We ran LDA on r2SCAN+rVV10 geometries on a wurtzite Al0.67Sc0.33N(0001) capacitor with short-circuited Mo(110) electrodes (8 cation planes thick, ordered alloy with zigzag chains of the rarer cation, bcc Mo strained to fit the film, single domain, with Y in place of all the outermost cations at its top interface) (remark: not checked against measurements; an interface reacted; an energy is sensitive to spin) and found that its energy asymmetry between the polar states, E(P_up) − E(P_down) is 0.29 J/m2.